## hexagonal delafossite CuScO2, (0001) plane strained biaxially by -2%
PBEsol results
strain energy E_s: 8.436 meV per atom

## intermetallic Ag2Ni3Sn2 (space group C2/m), +1.5% axial strain in the [010] direction
PET-OMat-S (machine-learned potential) results
strain energy E_s: 0.731 meV per atom
uniaxial tensile stress (negative in compression): 0.969 GPa

## La2YAl3O9 (lanthanum yttrium aluminum oxide) (space group P4/mmm), (001) plane strained biaxially by +0.75%
MACE-MPA-0 (machine-learned potential) results
strain energy E_s: 1.377 meV per atom
mean in-plane normal stress in the tension-positive convention: 2.683 GPa

## PdSeO4 (space group C2/c), [100]–[010] shear strain: +3.6%
PET-OMat-S (machine-learned potential) results
strain energy E_s: 1.490 meV per atom
shear stress component: 0.765 GPa

## RuNiGeSi (space group Pm), (001) plane strained biaxially by -1%
MACE-MPA-0 (machine-learned potential) results
strain energy E_s: 2.235 meV per atom
mean in-plane normal stress in the tension-positive convention: -2.655 GPa

## TiO2 (titanium oxide) (space group P3221), (0001) plane strained biaxially by +2.4%
Buckingham (force field) results
strain energy E_s: 2.804 meV per atom
mean in-plane normal stress in the tension-positive convention: 0.878 GPa

## intermetallic Cd2PtZn (space group P4/mmm), -3.6% (001) biaxial strain, out-of-plane dimension fixed
MACE-MPA-0 (machine-learned potential) results
strain energy E_s: 25.77 meV per atom
mean in-plane normal stress in the tension-positive convention: -6.967 GPa

## Ba3ZrTi2O9 (space group Cmmm), +3% uniaxial strain along [100]
rigid-ion Morse (force field) results
strain energy E_s: 9.216 meV per atom
uniaxial tensile stress (negative in compression): 7.184 GPa

## Co3Al5 (space group Pm), +2% biaxial strain in the (001) plane, other dimensions held
PBEsol results
remark: doubtful
strain energy E_s: 10.77 meV per atom

## CuO (space group P42/mmc), +1.6% biaxial strain in the (001) plane, other dimensions held
PET-MAD-S 1.6 (machine-learned potential) results
strain energy E_s: 4.631 meV per atom
mean in-plane normal stress in the tension-positive convention: 4.252 GPa

## ordered MoS0.75SeTe0.25 (space group Cm), -0.8% axial strain in the [010] direction
PET-MAD-S 1.6+D3(BJ) (machine-learned potential) results
strain energy E_s: 0.634 meV per atom
uniaxial tensile stress (negative in compression): -1.307 GPa

## spinel CdIn2Se4, +2.4% axial strain in the [111] direction
PBE results
strain energy E_s: 3.213 meV per atom
uniaxial tensile stress (negative in compression): 1.638 GPa

## W8SiCN6 (space group Fmm2), -2% uniaxial strain along [100]
PET-MAD-S 1.6 (machine-learned potential) results
strain energy E_s: 5.840 meV per atom
uniaxial tensile stress (negative in compression): -8.681 GPa

## Ta2NbN3 (tantalum niobium nitride) (space group P-62m), +3% axial strain in the [0001] direction
SevenNet-l3i5 (machine-learned potential) results
strain energy E_s: 15.57 meV per atom
uniaxial tensile stress (negative in compression): 14.43 GPa

## Al3As2Sb (space group P3m1), -1.5% axial strain in the [0001] direction
PET-MAD-S 1.6 (machine-learned potential) results
strain energy E_s: 2.047 meV per atom
uniaxial tensile stress (negative in compression): -1.726 GPa

## Ba2CaTi3O9 (barium calcium titanium oxide) (space group Amm2), (001) plane strained biaxially by +1.5%
rigid-ion Morse (force field) results
remark: doubtful
strain energy E_s: 5.793 meV per atom
mean in-plane normal stress in the tension-positive convention: 4.892 GPa